Calculated properties

| formula | symmetry | theory | VB1–VB2 splitting [eV] |
|---|---|---|---|
| orthorhombic Cu1 La3 O2 Se3 | Pnma | r2SCAN | 0.07 |
| triclinic Ca1 Ce1 Cl8 Li2 | P-1 | r2SCAN+rVV10 | 0.08 |